DFT results

A sheet of 1T-HfS2 in P-3m1 (4 layers) was studied in PBE+D3(BJ), where its conduction band minimum below the vacuum level equals 5.22 eV.
Within r²SCAN+rVV10, a sheet of Hf3ZrSe8 in P2/m (2 layers) is found to have a conduction band minimum below the vacuum level of 5.14 eV.
Si2CN4(100) surface in Aea2 (5.5 Å thick layer) was studied in optB88-vdW, where its conduction band minimum below the vacuum level equals 3.03 eV.
ordered In0.5Al0.5As0.5Sb0.5(11-20) surface in P3m1 (8.6 Å thick layer) was studied in PBEsol, where its conduction band minimum below the vacuum level equals 3.91 eV.